a polar o-phase (Pca21) HfO2 (011) film with 8 layers of metal ions and vacuum on both sides (top and bottom surfaces each with 1 NH replacing oxygen per 37 Å² cell, polar direction c) was studied in one-shot HSE06 on r2SCAN+rVV10 orbitals and geometries (remark: not checked against measurements), where its ΔE_bulk of the parent phase relative to the m-phase (P21/c) equals 71.9 meV per cation.
Within HSE06 on r2SCAN+rVV10 geometries, an unsupported (101) nanosheet comprising 5 cationic layers of orthorhombic Pbcn-ZrO2 (orientation given in the axes of a 5.0 × 5.6 × 5.2 Å cell, both faces clean) (remark: not checked against measurements) is found to have a ΔE_bulk of the parent phase relative to the m-phase (P21/c) of 112.1 meV per cation.
Within one-shot HSE06 on r2SCAN+rVV10 orbitals and geometries, a free-standing (011) film of 5 cation layers cut from polar orthorhombic (Pca21) Hf0.5Zr0.5O2 (polar axis c, Hf and Zr in alternate planes, bare) (remark: not checked against measurements) is found to have a ΔE_bulk of the parent phase relative to the m-phase (P21/c) of 66.1 meV per cation.